DFT results

- amorphous InGaZnO4 (cooled at 3 K/ps), Ga atom (bonded to 4 O; 2.68 Å from the defect) at interstitial H (charge +1; as a hydroxyl; nearest metals Zn at 2.4 Å, Zn at 2.5 Å, In at 2.7 Å, Ga at 2.7 Å and Zn at 2.8 Å): DFT (r2SCAN) (remark: such values missed their lab check; a learned potential made the glass; includes a lasting rearrangement of the glass) ⁷¹Ga NMR quadrupolar coupling parameter C_Q 25.3 MHz, EFG asymmetry parameter η 0.06
- amorphous Si<sub>3</sub>N<sub>4</sub> with surface densities of 4.3 NH<sub>2</sub> and 4.3 NH per nm², reaction N-H* + SiH3Cl → N-SiH3* + HCl, cell footprint 1.16 nm²: ωB97M-V//r2SCAN+rVV10 (remark: not checked against measurements; its edge-sharing tetrahedra may be unusually reactive; one patch of a glass that a learned potential made; the slab has a lower form) net reaction energy with reactants and products at infinite separation 0.13 eV
- amorphous In-Ga-Zn-O (In:Ga:Zn = 1:1:2), O atom (neighbours In at 2.13 Å (which has 5 O), In at 2.21 Å (5 O), In at 2.23 Å (6 O), In at 2.27 Å (6 O); 2.52 Å from the defect) at interstitial H (charge -1; as H on metal; nearest metals Zn at 1.5 Å, In at 2.0 Å, In at 3.3 Å, Zn at 3.6 Å and In at 3.7 Å): DFT (r2SCAN) (remark: not checked against measurements; a learned potential made the glass; usually not the lowest form at this charge; includes a lasting rearrangement of the glass; without the cell's charged background, about 0.2 eV higher per unit of positive charge; with the core hole its sign may differ) initial-state O 1s core-level binding energy shift relative to the O average in the defect-free film -0.56 eV, initial-state O 1s core-level shift (CLS) from the same atom's binding energy in the pristine structure -0.62 eV
- otherwise clean 1 ML Ge/Si(001)-(2×1), reaction SnH2* → Sn* + H2(g) (elimination from an adsorbed fragment; the group's H leaves with one of its own H atoms) bridging neighbouring atoms of two dimers in one row (Ge and Ge), cell cross-section 2.36 nm² parallel to the surface: rev-vdW-DF2//r2SCAN+rVV10 (remark: not checked against measurements; the surface rearranged as it relaxed) E<sub>des</sub> of the gaseous product 0.08 eV
- a-HfSiO<sub>4</sub>, reaction Hf-O + HCl → Hf-Cl + H-O of one molecule with one Hf-O bond, one 1.99 Å bond chosen for a low-energy saddle point, first coordination shell 5 O around the attacked Hf and 1 Si + 1 Hf around the leaving O, whose bond angle is 109°: transition-state theory on r2SCAN+rVV10 (remark: not checked against measurements; a learned potential made the glass; may be several orders of magnitude too high; the search is unsure in glasses with a metal; the attacked bond doesn't fully break; no tunnelling or back reaction) log10 of the first-order rate constant in s⁻¹ at 25 °C for a molecule adjacent to the bond 9.8, log10 per-bond rate (s⁻¹, equilibrated with 1 bar of gas, 25 °C) 9.7
- quartz (silicon(IV) oxide) in P3<sub>2</sub>21, C–Ga defect pair (C<sub>O</sub>–Ga<sub>Si</sub>), charge 0, spin 1/2, about C1 symmetry, nucleus: O with 1 C at 1.38 Å and 1 Si at 1.64 Å, 1.38 Å from the atom with the most spin: r2SCAN on HSE06 geometries (remark: in a test radical the isotropic part was over 25% off the all-electron value) ¹⁷O isotropic hyperfine coupling constant -30.5 MHz, A<sub>dip</sub>(¹⁷O) (A∥ = A<sub>iso</sub> + 2A_dip) -21.5 MHz
- TiN(001)/a-Al<sub>2</sub>O<sub>3</sub>/TiN(001) stack with 5.2 extra O atoms per nm², O atom (bonded to 1 H at 1.00 Å and 3 Al at 1.91 to 2.09 Å; bonded to the added H; 3.5 Å into the amorphous Al2O3 from the electrode's outer plane) at interstitial H (2.5 Å into the amorphous Al2O3 from the electrode's outer plane) in a stack: PBEsol ΔSCF on r2SCAN geometries (remark: atoms' shifts narrowly missed their lab check; one small model of the interface; the stack has a lower, rebuilt form; the oxide's binding energies are probably too high) O 1s core-level binding energy referenced to E<sub>F</sub> and calibrated against one experimental peak 531.88 eV
- bare TiN(100), reaction Si(nPr)Cl3 → SiC3H7Cl2* + Cl* (Si(nPr)Cl3 = trichloro(propyl)silane), 1.16 nm² cell, gas at 10 Pa: transition-state theory on r2SCAN+rVV10 (remark: this method missed its lab check on sticking probabilities; its electronic state is in doubt; with estimated vibrations) log10 of the net turnover frequency in s⁻¹ at 150 °C, neglecting competing reactions -3.2, log10 of the net turnover frequency in s⁻¹ at 250 °C, neglecting competing reactions -0.1, log10 of the net turnover frequency in s⁻¹ at 350 °C, neglecting competing reactions 1.8, log10 of the net turnover frequency in s⁻¹ at 450 °C, neglecting competing reactions 1.6
- pair of neutral Ge and Lu atoms in vacuum, b = 0 trajectory on the lowest electronic state found, as a function of relative translational energy: scalar-relativistic ωB97M-V (remark: not checked against measurements) r<sub>min</sub> at 1000 eV 0.660 angstrom, r<sub>min</sub> at 3000 eV 0.4835 angstrom
- stepped 4H-SiC(0001) surface with bilayer steps, H-terminated except at the reaction site, reaction SiCl2(g) → SiCl2* (addition to dangling bonds; the Si atom bridges the two sites) at two neighbouring atoms of a step's edge (bare C and bare C), cell cross-section 2.62 nm² parallel to the surface: RPBE//r2SCAN+rVV10 (remark: not checked against measurements; other bonds change too) reaction energy with the separated reactants as the zero of energy, to the product -1.68 eV
- an isolated pair of neutral Na and La atoms, lowest electronic state found, relative to the separate atoms: scalar-relativistic PBE0 (remark: not checked against measurements) pair potential V(r) at r = 0.5 Å 1142.0 eV, pair potential V(r) at r = 0.6 Å 672.5 eV, pair potential V(r) at r = 0.7 Å 408.1 eV, pair potential V(r) at r = 0.8 Å 249.3 eV, pair potential V(r) at r = 0.9 Å 157.3 eV, pair potential V(r) at r = 1 Å 104.1 eV
- gaseous TaCl3(OMe), name: trichloro(methoxo)tantalum: B2GP-PLYP-D3(BJ)//ωB97X-D3(BJ) (remark: not checked against measurements) vertical ionisation energy (VIE) 7.08 eV, IP_ad 6.27 eV, EA_vert 0.68 eV, adiabatic electron affinity (AEA) 1.49 eV, anion vertical detachment energy 2.25 eV
- gas-phase dissociative electron attachment e⁻ + SiMe3(NC4H8) → SiMe3 + NC4H8⁻, ligand: pyrrolidino: ωB97M-V//ωB97X-D3(BJ) (remark: not checked against measurements) thermochemical onset at 0 K 3.62 eV
- one extra H2O molecule (intact or dissociated into two OH groups) in amorphous In-Ga-Zn-O (In:Ga:Zn = 1:2:1), at a site beside a void where it rests at charge 0 as two hydroxyls, with O bonded to Ga at 1.94 Å, Zn at 2.23 Å, In at 2.29 Å, and O bonded to Ga at 2.10 Å, Ga at 2.13 Å, Zn at 2.44 Å: hybrid DFT (HSE06) (remark: a learned potential made the glass; not checked against measurements, and a related check on crystals missed; one site in one model) energy of two hydroxyls relative to the intact molecule -0.04 eV
- a single Os adatom at an A step (with a square microfacet) of Os(0001): RPBE (remark: the same calculation in r2SCAN+rVV10 missed its lab check on metal adatoms) E<sub>ads</sub> at the step foot (vs. free atom, negative = bound) -7.318 eV
- near-surface C out-diffusion in C54-TiSi<sub>2</sub>(111) (Si-terminated), axes a < b < c, 1.5 C atoms/nm², from its most stable site 2.15 to 4.3 Å deep to that up to 2.15 Å deep: RPBE + harmonic transition-state theory on rescaled rev-vdW-DF2 geometries and vibrations (remark: not checked against measurements; the clean surface is partly reconstructed) log10 k (k in s⁻¹) at 200 °C 8.4, log10 k (k in s⁻¹) at 300 °C 9.2, log10 k (k in s⁻¹) at 400 °C 9.8
- amorphous ternary oxide containing indium and zinc in a mole ratio of 1 to 5, O atom (of a hydroxyl; neighbours Zn at 2.02 Å (which has 4 O), Zn at 2.04 Å (4 O), Zn at 2.20 Å (5 O); H at 0.972 Å; 0.97 Å from the defect) at interstitial H (charge +1; as a hydroxyl; nearest metals Zn at 2.4 Å, Zn at 2.4 Å, Zn at 2.6 Å, Zn at 2.7 Å and Zn at 2.7 Å): DFT (r2SCAN) (remark: not checked against measurements; a learned potential made the glass; without the cell's charged background, about 0.2 eV higher per unit of positive charge; with the core hole its sign may differ) initial-state O 1s core-level binding energy shift relative to the O average in the defect-free film 1.07 eV, initial-state O 1s core-level shift (CLS) from the same atom's binding energy in the pristine structure 1.57 eV
- the aqueous reaction HF + SiHF(GeH3)2 → SiHF2(GeH3) + GeH4, undissociated molecules at 1 mol/L in pure water, no explicit solvent: ωB97M-V/C-PCM//B3LYP-D4 (remark: checked against only a few measurements) Gibbs free energy of reaction at 25 °C -125.7 kJ mol⁻¹
- methyl-terminated OSG (SiCOH) with Me/Si ≈ 0.67 (Si<sub>27</sub>C<sub>18</sub>O<sub>45</sub>H<sub>54</sub> cell), one NO molecule, at the bottleneck in one periodic cell, closest contact 2.52 Å between O of the gas and H of the glass, opening centred 1.71 Å from the nearest atom of the undisturbed structure: r2SCAN+rVV10 (remark: not checked against measurements; the glass is a bond-switching model; the search can miss sites where the gas takes an electron or reacts; what the saddle joins is unconfirmed; the top is approximate, as no saddle converged) E<sub>TS</sub> − E<sub>gas</sub> for permeation (TS: highest point of the easiest path through the glass, gas: free-gas reference state) 0.05 eV, diffusion activation energy E<sub>D</sub> (maximum along the most favourable pathway through the glass, measured from the most stable site) 0.36 eV, zero-point vibrational energy correction to the permeation barrier height 0.03 eV
- the reaction AlH(CH3)Cl* → AlHCl* + CH3* on Al-terminated Al3Ti(110): r2SCAN+rVV10//rev-vdW-DF2 (remark: this method puts whole depositions too far uphill) reaction energy relative to isolated adsorbed species, without coadsorbate interactions 0.50 eV
- nickel monoaluminide (NiAl) in Pm-3m, [010]-oriented step edge on the aluminum-terminated (100) face, (501) vicinal, 14.3 Å terraces, step height 1 layer, no reconstruction, 2nd-lowest-energy edge termination (PBEsol, midpoint μ), min. CN = 6 at Al, Al excess 0.5 atoms/period vs bulk + terraces: RPBE on rescaled PBEsol geometries (remark: such dipoles came out smaller than the few measured ones) step dipole moment per repeat unit (positive when it reduces the work function) -0.091 D
- one additional H atom incorporated in an amorphous WN matrix, mean of the per-cell values: r2SCAN on a learned potential's geometries (remark: a learned potential made the glass; too high, as those sites weren't relaxed in DFT) median energy of its other sites above the most stable 1.39 eV
- Al(CH<sub>3</sub>CH(CH<sub>3</sub>)O)(C<sub>2</sub>H<sub>5</sub>) adspecies on (110)-oriented, aluminum-terminated gamma TiAl: rev-vdW-DF2 d<sub>min</sub>(Al–Ti), adsorbate Al to surface Ti 2.69 angstrom, shortest Al-Al bond length at the adsorbate/surface interface 2.79 angstrom, d<sub>min</sub>(O–Al), adsorbate O to surface Al 1.89 angstrom, Al-C bond length of the adsorbed species 1.99 angstrom, longest C–C bond in the adsorbed species 1.54 angstrom, Al-O bond length of the adsorbed species 1.88 angstrom
- clean (010)-oriented β-Ga<sub>2</sub>O<sub>3</sub> slab, ligand transfer O* + CCl4 → O-CCl3* + Cl*, which hands Cl to a top Ga atom (originally bonded to 3 O), simulation cell with a 1.37 nm² cross-section parallel to the surface: rev-vdW-DF2//r2SCAN+rVV10 (remark: not checked against measurements; its electronic state is in doubt; the path was followed in a higher electronic state; the surface is metastable, as it has a lower form) intrinsic activation energy (relative to the adsorbed reactant) 0.39 eV, energy of the transition state relative to the isolated reactants -0.32 eV, energy barrier for the back reaction 2.39 eV, E<sub>a</sub>,overall (largest rise from any state to a later one) 0.39 eV